1. AlN(0001), with NH2 on three in four of the top Al atoms and NH3 on the rest, reaction Mo(MeCp)(CO)2(NO) → Mo(MeCp)(CO)(NO)* + CO (Mo(MeCp)(CO)2(NO) = dicarbonyl(methylcyclopentadienyl)(nitrosyl)molybdenum), 1.00 nm² cell: HSE06-D3(BJ)//r²SCAN+rVV10 (remark: r2SCAN+rVV10 missed its lab check on barriers; the polar slab has an unscreened field) surface reaction barrier starting from the adsorbed state 1.72 eV, saddle-point energy relative to the isolated reactants 0.98 eV
2. oxygen-transfer redox reaction MoOF4(g) + CO(g) → MoF4(g) + CO2(g): transition-state theory with Eckart tunneling on ωB97M-V//ωB97X-D3(BJ) (remark: this method missed its lab check on rates; spin-contaminated; part of the path wasn't followed, so the barrier may be higher; needs a change of spin, so may be far slower) log10 of the per-collision reaction probability for the singlet pathway at 100 °C in the high-pressure limit -31.4, log10 of the per-collision reaction probability for the singlet pathway at 200 °C in the high-pressure limit -25.5, log10 of the per-collision reaction probability for the singlet pathway at 300 °C in the high-pressure limit -21.6, log10 of the per-collision reaction probability for the singlet pathway at 400 °C in the high-pressure limit -18.9
3. CH2OH(ads) → HCHO(ads) + H(ads) on NbSi2(10-12): non-spin-polarized r²SCAN+rVV10//rev-vdW-DF2 in VASP (remark: the same calculation in rev-vdW-DF2 missed its lab check; these minima needn't be the lowest) forward activation energy from the local minimum immediately preceding the transition state 0.892 eV, reverse activation energy relative to the adjacent product-side local minimum 0.804 eV
4. amorphous ZrO2 network, one H2 molecule, at one cell's bottleneck, centred 1.32 Å from the nearest atom of the undisturbed glass, closest contact H to O 1.65 Å, at the transition state: r²SCAN+rVV10 (remark: a learned potential made the glass; bonds of the glass change; for the intact gas, which may also react with the glass; the gas reacts beyond the saddle; a lower path may be missing) largest harmonic wavenumber of the guest species with the host immobilized 3670 cm-1, 2nd highest harmonic vibrational wavenumber of the guest in the rigid glass 1210 cm-1, 3rd highest harmonic normal-mode frequency of the gas species with the glass network fixed 1040 cm-1, 4th highest harmonic eigenfrequency of the guest with the glass immobilised 920 cm-1, 5th highest harmonic eigenfrequency of the guest with the glass immobilised 590 cm-1
5. gas-phase dissociative electron attachment e⁻ + InMeCl → InMe + Cl⁻: ωB97M-V//ωB97X-D3(BJ) (remark: not checked against measurements) 0 K thermochemical threshold energy -0.81 eV
6. bare Mo(110), C atom (bonded to 3 H and C) of intact adsorbed EtI, coverage 0.89 per nm²: r²SCAN+rVV10 (remark: at best metastable, as a reacted form is lower) shortest C-H bond distance 1.09 Å, maximum bond distance r_max(C–H) 1.11 Å, C–C bond length 1.49 Å, vertical distance above the highest heavy atom of the adsorbate-free surface 3.3 Å
7. gas-phase dissociation AsH(NHMe)2 → AsH(NHMe) + NHMe: r²SCAN-D4//ωB97X-D3(BJ) (remark: not checked against measurements) bond dissociation energy at 0 K 2.33 eV
8. OH-terminated amorphous InGaZnO4 (6.9 OH nm⁻²), surface O atom (bonded to H and Ga, and to Ta of the adsorbate; donating an H bond to O; 0.5 Å below the adsorbate-free surface's top heavy atom) beside intact adsorbed Ta(NMe2)5, coverage 0.86 per nm²: HSE06 ΔSCF on r²SCAN+rVV10 geometries (remark: its lab check passed, but had no case like this; one small patch, and a learned potential made the glass; the surface is metastable, as it has a lower form; at best metastable, as a reacted form is lower) O 1s core ionization energy (relative to the vacuum level of the surface with no adsorbate, calibrated using one experimental peak) 536.25 eV, O 1s relative binding energy (substrate line set to zero) 1.71 eV
9. amorphous SiO2 with 4.1 OH per nm², band of the bend of OH bonded to Si (mixed with the torsion of OH bonded to Si; the 3rd highest in wavenumber of 3 such; one mode per cell) at the reacting site after the step O-H* + SiMe2(NMe2)2 → O-SiMe(NMe2)2* + CH4, 1.5 nm² cell: r²SCAN+rVV10 (remark: such values missed their lab check in r2SCAN+rVV10; one small patch, and a learned potential made the glass; the product may have lower forms) harmonic vibrational frequency 951 cm-1
10. aqueous cleavage of the Si-O bond of Si(CH2NH2)(OH)2-OSiH3 (a cluster model of a low-k film or a silane's monolayer) by acid hydrolysis with H3O⁺, 3 further explicit waters, etchant at 1 mol/L, associative path: ωB97M-V/SMD//B3LYP-D4 (remark: this method missed its lab check) overall free-energy barrier ΔG‡ (25 °C, largest climb from the reactants or any earlier minimum) 69.6 kJ mol⁻¹, log₁₀(k_TST/s⁻¹) per bond (25 °C, [etchant] = 1 M) 0.6
11. gaseous Ru(PhEt)(dmbd), PhEt: ethylbenzene, dmbd: 2,3-dimethylbutadiene: PBE0-D3(BJ) dipole moment 2.21 D, highest occupied molecular orbital eigenvalue, ε_HOMO -5.25 eV, calculated HOMO/LUMO gap, ΔEH-L 4.97 eV, ZPVE 795.0 kJ mol⁻¹, standard entropy S° at 298 K 509 J/(mol K), harmonic frequency of the mode with the highest IR intensity 3037 cm-1
12. a-In-Zn-O (cation ratio In:Zn = 1:3), Zn atom (bonded to 5 O; to 4 O without the defect; 3.98 Å from the defect) at an O vacancy (charge +2; the missing O was bonded to 1 In and 3 Zn; nearest metals In at 2.1 Å, Zn at 2.3 Å, Zn at 2.7 Å, Zn at 3.1 Å and Zn at 3.2 Å): r²SCAN (remark: such values missed their lab check; a learned potential made the glass) C_Q (e²qQ/h) of ⁶⁷Zn -24.7 MHz, EFG asymmetry parameter η 0.53
13. bare Ru(0001) slab, reaction [C5H6O2]H* + Ru(EtCp)2 → [C5H6O2]Ru(EtCp)* + EtCpH (Ru(EtCp)2 = bis(ethylcyclopentadienyl)ruthenium) at a full inhibitor layer of acetylacetone (enol) (bound by Hacac → C5H7O2* + ½ H2; 2.5 per nm²), 1.57 nm² cell: rev-vdW-DF2//r²SCAN+rVV10 (remark: not checked against measurements) saddle-point energy relative to the isolated reactants 1.97 eV, surface reaction barrier starting from the adsorbed state 2.81 eV, reaction energy from the separated reactants to the adsorbed products 0.89 eV, overall energy change of reaction from isolated reactants to isolated products 2.26 eV
14. initially clean amorphous HfO2 after adsorption of 2.5 HCl/nm², 1.20 nm² cell: r²SCAN+rVV10 (remark: a rebuilt layer, which a real surface needn't reach; from a provisional projection; one patch of a glass that a learned potential made) mean ICOHP of the intact O–Hf back bonds before modification, for surface O bonded to 1 H of the added atoms -6.85 eV, mean ICOHP of the intact O–Hf back bonds after modification, for surface O bonded to 1 added H -4.34 eV
15. Si(111) surface with each topmost Si atom capped by a single CH3, etch step (*Si)3Si(CH3) + HCl(g) → (*Si)2SiCl(CH3) + *SiH (HCl breaking the Si-Si back bond), 1.15 nm² cell: HSE06-D3(BJ)//r²SCAN+rVV10 (remark: r2SCAN+rVV10 missed its lab check on barriers) E_act (adsorbed reactants → TS) 2.25 eV, ΔETS vs. isolated reactants 2.10 eV, reverse barrier 1.11 eV
16. amorphous In-Ga oxide (In:Ga = 1:1), O atom (bonded to 2 In and 2 Ga; 3.43 Å from the defect) at an O vacancy holding one H (charge -1; as H on metal; the missing O was bonded to 3 In and 1 Ga; nearest metals In at 2.0 Å, Ga at 2.1 Å, In at 2.2 Å, In at 2.4 Å and Ga at 3.2 Å): r²SCAN (remark: not checked against measurements; a learned potential made the glass; it may ionize in a larger cell; metals trap two of the electrons, and in HSE06 such forms are almost never as stable as charge +1; without the cell's charged background, about 0.2 eV higher per unit of positive charge; with the core hole its sign may differ) ΔEB(O 1s, initial state) with respect to the pristine-film O average -0.42 eV, O 1s BE shift (initial state only, same atom, defective minus pristine) -0.21 eV